[r2SCAN] Sc solute at the bcc Mo Σ5 (001) twist grain boundary, energetically preferred site, 0.99 nm² of boundary area per solute atom: solute-to-nearest-Mo distance for the Sc solute = 2.75 Å, Sc solute charge from Bader analysis = 1.43 e, Voronoi cell volume of the Sc solute = 18.3 Å3